Task: estimate the RPBE on rescaled r2SCAN geometries result for the H-S pair (interstitial H and S on Mo's site) in Mo (Im-3m) (108-site supercell) (remark: not checked against measurements; only an order of magnitude, with no vibrational entropy).
Answer: log10 of the equilibrium association constant K = [XY]/([X][Y]) in dilute solution at 100 °C (pair and free-solute concentrations per host atom) 6.0 and log10 of the equilibrium association constant K = [XY]/([X][Y]) in dilute solution at 400 °C (pair and free-solute concentrations per host atom) 3.3